Computed values

BaPd₂InGe(100) [P4/nmm, #129], 9.0 Å thick layer | DFT-LDA (remark: doubtful) | density of states within about 0.2 eV of the Fermi level 0.724 states/eV per atom
Ba8Te2SeSI4 [Immm] | r2SCAN meta-GGA | volume 40 Å³ per atom
ZrNbW₄ [F-43m, #216], Ta replacing Zr (TaZr), sublattice concentration 1/4 | SCAN | density of states within about 0.4 eV of the Fermi level 0.656 states/eV per atom
Ta₅W₃ [R32, #155] | r2SCAN meta-GGA | density 17.19 g/cm³ | mean distance to the nearest neighbour 2.669 Å | lattice constant a 7.368 Å | lattice constant c 8.979 Å | mean distance from W to its 12 nearest neighbours 2.983 Å | mean distance from Ta to its 12 nearest neighbours 2.956 Å